Simulation summary

AuO6ScSr2 in Fm-3m by r²SCAN+D3(BJ) => lowest optical phonon at the zone centre (negative if imaginary) -144.9 cm⁻¹, mean electronic relative permittivity 5.353, long-wavelength refractive index (mean over directions) 2.314, birefringence (extraordinary less ordinary index) 0.000